triclinic HfMg₃O₅ in P1̄; DFT-r2SCAN; density: 5.86 g/cm³; energy above competing phases: 42 meV/atom; cohesive energy: 6.06 eV/atom
monoclinic PdTe₂O₅ in C2/c; HSE06+D3; volume: 14.3 Å³/atom